First-principles data

Na<sub>8</sub>Si<sub>7</sub>O<sub>18</sub>(11-20) surface in No. 166
functional: DFT (r2SCAN)
remark: perhaps lowered by a distortion
surface energy: 1.99 J/m²

LuWO4 in P2/c, (010) surface
functional: r2SCAN+U+rVV10
surface energy: 1.20 J/m²

Sc2AsSe in P63/mmc, (20-21) surface
functional: DFT-PBEsol
surface energy: 1.04 J/m²

Pd<sub>3</sub>Ge(101) surface in No. 140
functional: RPBE
surface energy: 0.99 J/m²

Ba<sub>5</sub>YO<sub>6</sub>(10-1) surface in No. 12
functional: DFT (r2SCAN)
surface energy: 0.41 J/m²

Ba<sub>2</sub>Zr<sub>3</sub>S<sub>8</sub>(42-1) surface in No. 12
functional: r2SCAN+rVV10
surface energy: 0.57 J/m²

SrIn<sub>2</sub>S<sub>4</sub>(111) surface in No. 62
functional: r2SCAN+rVV10
surface energy: 0.78 J/m²

InGa7Al24N32 in Cm, (010) surface
functional: DFT (r2SCAN)
surface energy: 2.38 J/m²